First-principles data

Si7Ge5P16 [P1] | DFT-r2SCAN | volume 21 Å³ per atom
gallium sesquitelluride [I4$_{1}$md], +0.75% biaxial strain in the (001) plane | DFT-PBEsol | volume 35 Å³ per atom